- Ag (Fm-3m, cubic), freestanding 1.19-nm-thick (111)-oriented thin film, 5 atomic layers, with 6.9 F atoms/nm² adsorbed in an ordered layer on the top face, 300 K, current along [1-21]: PBEsol on rescaled r2SCAN geometries (remark: not checked against measurements) ballistic conductance per width G/W at -0.2 eV relative to the Fermi level 11.4 G₀/nm, ballistic conductance per width G/W at -0.1 eV relative to the Fermi level 10.8 G₀/nm, ballistic conductance per width G/W at +0.1 eV relative to the Fermi level 10.5 G₀/nm, ballistic conductance per width G/W at +0.2 eV relative to the Fermi level 11.2 G₀/nm
- Nb (Im-3m), free-standing 0.7 nm thick (110) film, 3 atomic layers, with 6.4 O atoms/nm² adsorbed in an ordered layer on the top face, 300 K, current along [1-1-1]: RPBE on rescaled r2SCAN geometries (remark: not checked against measurements) ballistic conductance per width G/W at -0.2 eV relative to the Fermi level 8.31 G₀/nm, ballistic conductance per width G/W at -0.1 eV relative to the Fermi level 8.51 G₀/nm, ballistic conductance per width G/W at +0.1 eV relative to the Fermi level 7.96 G₀/nm, ballistic conductance per width G/W at +0.2 eV relative to the Fermi level 8.09 G₀/nm
- WC (P-6m2, hexagonal), freestanding 3.06-nm-thick (11-20)-oriented thin film, 21 atomic layers, 300 K, current along [1-100]: PBEsol + non-self-consistent spin-orbit coupling on rescaled r2SCAN geometries (remark: not checked against measurements; functionals differ widely on its moments) width-normalized ballistic conductance 10.6 G₀/nm, ballistic conductance per unit area 0.270 ×10¹⁵ S/m², ratio of ballistic conductance per cross-sectional area to that of the bulk 0.908, conductivity relative to bulk at the same constant relaxation time 0.705
- TaN (Fm-3m), free-standing 0.38 nm thick (111) film, 3 atomic layers, both faces Ta-terminated, 300 K, current along [1-21]: PBEsol on rescaled r2SCAN geometries (remark: not checked against measurements) ballistic conductance per width G/W at -0.2 eV relative to the Fermi level 5.38 G₀/nm, ballistic conductance per width G/W at -0.1 eV relative to the Fermi level 5.18 G₀/nm, ballistic conductance per width G/W at +0.1 eV relative to the Fermi level 5.58 G₀/nm, ballistic conductance per width G/W at +0.2 eV relative to the Fermi level 5.77 G₀/nm
- TaSi2 (P6222, hexagonal), freestanding 1.61-nm-thick (10-10)-oriented thin film, 23 atomic layers, both faces Si-terminated and cut 0.66 Å above the next Si layer, 300 K, current along [0001]: PBEsol on rescaled r2SCAN geometries (remark: not checked against measurements) ballistic conductance per width G/W at -0.2 eV relative to the Fermi level 4.04 G₀/nm, ballistic conductance per width G/W at -0.1 eV relative to the Fermi level 4.84 G₀/nm, ballistic conductance per width G/W at +0.1 eV relative to the Fermi level 5.57 G₀/nm, ballistic conductance per width G/W at +0.2 eV relative to the Fermi level 4.71 G₀/nm
- Al3Hf (I4/mmm, tetragonal), freestanding 0.94-nm-thick (112)-oriented thin film, D022 structure, 4 atomic layers, 300 K, current along [11-1]: RPBE on rescaled r2SCAN geometries (remark: not checked against measurements) ballistic conductance per width G/W at -0.2 eV relative to the Fermi level 4.50 G₀/nm, ballistic conductance per width G/W at -0.1 eV relative to the Fermi level 5.82 G₀/nm, ballistic conductance per width G/W at +0.1 eV relative to the Fermi level 4.36 G₀/nm, ballistic conductance per width G/W at +0.2 eV relative to the Fermi level 4.07 G₀/nm
- Al3Zr (I4/mmm), free-standing 1.94 nm thick (001) film, D023 structure, 13 atomic layers, both faces Al-terminated and cut 2.14 Å above the next Al/Zr layer, 300 K, current along [110]: RPBE on rescaled r2SCAN geometries (remark: not checked against measurements) ballistic conductance per width G/W at -0.2 eV relative to the Fermi level 10.0 G₀/nm, ballistic conductance per width G/W at -0.1 eV relative to the Fermi level 11.8 G₀/nm, ballistic conductance per width G/W at +0.1 eV relative to the Fermi level 13.7 G₀/nm, ballistic conductance per width G/W at +0.2 eV relative to the Fermi level 13.7 G₀/nm
- RhSi (Pnma, orthorhombic), freestanding 0.77-nm-thick (010)-oriented thin film, 5 atomic layers, 300 K, current along [001]: PBEsol + non-self-consistent spin-orbit coupling on rescaled r2SCAN geometries (remark: not checked against measurements; functionals differ widely on its moments) ballistic conductance per width G/W at -0.2 eV relative to the Fermi level 2.17 G₀/nm, ballistic conductance per width G/W at -0.1 eV relative to the Fermi level 2.25 G₀/nm, ballistic conductance per width G/W at +0.1 eV relative to the Fermi level 3.09 G₀/nm, ballistic conductance per width G/W at +0.2 eV relative to the Fermi level 2.84 G₀/nm